* ScF3(100) at its fivefold site, ligand transfer F* + SOCl2 → Cl* + SOFCl, which hands Cl to a top Sc atom (originally bonded to 5 F), 1.62 nm² cell: r2SCAN+rVV10 atomic charge of the reacting Sc atom at the transition state from Bader analysis 2.24 e, atomic charge of the reacting F atom at the transition state from Bader analysis -0.66 e, atomic charge of the reacting S atom at the transition state from Bader analysis 1.93 e, atomic charge of the reacting Cl atom at the transition state from Bader analysis -0.59 e